Computed values

- a-Ga-Zn-O (cation ratio Ga:Zn = 1:5), O atom (bonded to 4 Zn; 3.26 Å from the defect) at interstitial H (charge -1; as H on metal; nearest metals Zn at 1.7 Å, Zn at 1.7 Å, Ga at 2.9 Å, Zn at 3.2 Å and Zn at 3.2 Å): r2SCAN meta-GGA (remark: such values missed their lab check; a learned potential made the glass; usually not the lowest form at this charge) nuclear quadrupole coupling constant C_Q of ¹⁷O -1.87 MHz, asymmetry ηQ of the quadrupole coupling tensor 0.29